Simulation summary

F-substituted H/4H-SiC(000-1) (one H atop each outermost C, 9.2 H per nm² replaced), cell area 0.98 nm² by HSE06//r2SCAN+rVV10 (remark: a rebuilt layer, which a real surface needn't reach; on the hexagonally stacked one of this polytype's two terraces; r2SCAN+rVV10 missed its lab check on level shifts; this coverage is unstable against its neighbours, or a lower structure was missed) → vacuum-referenced VBM of the slab's upper half -7.16 eV, E_LUMO − E_vac for the upper half of the slab -4.82 eV
(111)-oriented silicon in which every top surface atom carries one F atom, etch step (*Si)SiF3 + Cl2(g) → *SiCl + SiClF3(g) (Cl2 breaking the last Si-Si back bond; once the site has reacted with 2 F2), in-plane cell area of 1.15 nm² by RPBE//r2SCAN+rVV10 (remark: not checked against measurements; an adsorbed atom starts beneath the surface; may include the relief of strain in an etched pit) → reaction energy from separated reactants to separated products -3.47 eV
NbP [I4_1md, tetragonal], free-standing 1.09 nm thick (112) film, thickness: 10 atomic layers, non-equivalent faces, top termination: Nb, top-side adsorbate: O (ordered, 3.4 atoms/nm²), T = 300 K, J ∥ [11-1] by PBEsol + non-self-consistent spin-orbit coupling on rescaled r2SCAN geometries (remark: not checked against measurements; for the clean film: functionals differ widely on its moments) → ballistic conductance relative to the clean film along the same crystal direction 0.981
HfZrO4 [Pc, monoclinic], silicon-for-hafnium substitution next to the oxygen vacancy, 2Hf+1Zr-coordinated O site (mean 2.11 Å), net spin polarization 0 μB in the +2 charge state and 1 μB in the +1 charge state by HISS (remark: one charge is never the lowest (negative U); such values missed their lab check) → Franck–Condon energy E_FC in final charge state +2, from the ground-state geometry of initial charge state +1 1.36 eV, HR factor, q = +2, starting at the q = +1 geometry 45, 1D effective phonon energy ħΩ, charge +2, +2/+1 CCD 26 meV, Franck–Condon energy E_FC in final charge state +1, from the ground-state geometry of initial charge state +2 1.31 eV, HR factor, q = +1, starting at the q = +2 geometry 42, 1D effective phonon energy ħΩ, charge +1, +2/+1 CCD 27 meV
Q³ α-cristobalite SiO2(101) surface (4.9 SiOH nm⁻²), band of the wag of CH2 bonded to C and Mo (mixed with the rock of CH3 bonded to C; one mode per cell) at the reacting site after the step O-MoCl4* + AlEt3 → O-MoEtCl3* + AlEt2Cl (earlier: MoCl5 binds at O-H and loses Cl as HCl), simulation cell of 1.6 nm² by rev-vdW-DF2 (remark: not checked against measurements; the product may have lower forms) → infrared intensity per cell for polarization perpendicular to the surface 1.2 km/mol
amorphous In-Ga-Zn oxide (In:Ga:Zn = 1:4:1), Ga atom (bonded to 5 O; 2.40 Å from the defect) at interstitial H (charge +1; as a hydroxyl; nearest metals Ga at 2.4 Å, Ga at 2.4 Å, Ga at 2.7 Å, In at 3.1 Å and Ga at 3.1 Å) by r²SCAN (remark: not checked against measurements; a learned potential made the glass; without the cell's charged background, about 0.2 eV higher per unit of positive charge; with the core hole its sign may differ) → initial-state ΔBE(Ga 1s) vs. the Ga mean in the defect-free film 0.46 eV, initial-state Ga 1s core-level shift (CLS) from the same atom's binding energy in the pristine structure 0.38 eV
gas-phase addition W((CH3)3CN)2(N(CH3)2)2 + CH3OH → W((CH3)3CNH)((CH3)3CN)(N(CH3)2)2(CH3O) by ωB97X-D3(BJ) → reaction entropy ΔS_r (298 K, 1 bar) -209.3 J/(mol K), vibrational zero-point term in Δ_rH 15.3 kJ/mol
monoclinic ZrO2 [P2_1/c, monoclinic], gallium-for-zirconium substitution next to a germanium-for-zirconium substitution, charge 0, spin 1/2, about C1 symmetry, nucleus: Zr with 7 O at 2.09 to 2.25 Å, 3.36 Å from the atom with the most spin by r2SCAN on HSE06 geometries (remark: a lower, rearranged state exists; the isotropic part lacks core polarization; in a test radical the isotropic part was over 25% off the all-electron value) → anisotropic component (A∥ − A_iso)/2 of the ⁹¹Zr hyperfine tensor 0.27 MHz